{"formula": "Ta2O5 in non-crystalline form", "case": "reaction Ta-O + HF → Ta-F + H-O of one molecule with one Ta-O bond, at one 1.84 Å bond picked as typical, with the attacked Ta bonded to 6 O, and the leaving O to 2 Ta at an angle of 145° to the bond", "xc": "PBE0-D3(BJ) on r²SCAN+rVV10 geometries", "remark": "barely checked against measurements; a learned potential made the glass; other bonds change too; probably about 0.2 eV too low, to judge by coupled cluster on molecules; the search is unsure in glasses with a metal; the attacked bond doesn't fully break; a higher saddle may lie on the way", "transition-state energy relative to the gas-phase molecule and pristine glass [eV]": 1.54, "transition-state energy above the molecule's lowest state beside the bond [eV]": 1.50}
{"formula": "bare W(110) slab", "case": "reaction Mo(C6H6)2 → C12H11Mo* + H* (by C-H scission) at a full inhibitor layer of (dimethylamino)trimethylsilane (bound by SiMe3(NMe2) → SiC5H14N* + ½ H2; 2.0 per nm²), less one molecule per cell,, 1.48 nm² cell", "xc": "optB88-vdW//r²SCAN+rVV10", "remark": "not checked against measurements; a structure isn't fully relaxed", "apparent activation energy relative to the separated reactants [eV]": -2.66, "change in transition-state energy due to the inhibitor (inhibited − uninhibited, most favorable site on each) [eV]": 0.20, "reaction energy from the separated reactants to the adsorbed products [eV]": -3.22}
{"formula": "amorphous SiO2 with 4.1 OH per 100 Å² of surface", "case": "reaction O-H* + Ru(dmbd)(CO)3 → O-Ru(CO)3(dmbd·H)* (Ru(dmbd)(CO)3 = tricarbonyl(2,3-dimethylbutadiene)ruthenium) at a full inhibitor layer of bis(dimethylamino)dimethylsilane (bound by SiMe2(NMe2)2 + H* → SiC4H12N* + C2H7N; 2.1 per nm²), 1.45 nm² cell", "xc": "optB88-vdW//r²SCAN+rVV10", "remark": "not checked against measurements; one patch of a glass that a learned potential made; the slab has a lower form", "apparent activation energy relative to the separated reactants [eV]": 1.72, "activation energy E_a referenced to the adsorbed state [eV]": 2.74, "reaction energy from the separated reactants to the adsorbed products [eV]": 0.26}
{"formula": "amorphous Al2O3 with 7.2 OH per 100 Å² of surface", "case": "reaction [C6H6N]* + GaMe3 → Me* + [C6H6N]GaMe2 (GaMe3 = trimethylgallium) at a full inhibitor layer of aniline (bound by aniline + OH* → C6H6N* + H2O; 4.5 per nm²), less one molecule per cell,, 1.11 nm² cell", "xc": "rev-vdW-DF2//r²SCAN+rVV10", "remark": "not checked against measurements; an unconfirmed saddle; one patch of a glass that a learned potential made; the slab has a lower form", "apparent activation energy relative to the separated reactants [eV]": 0.48, "activation energy E_a referenced to the adsorbed state [eV]": 1.25}